Simulation summary

r2SCAN gives LaPtGa in No. 194 a Fermi-level density of states of 0.70 per eV per atom.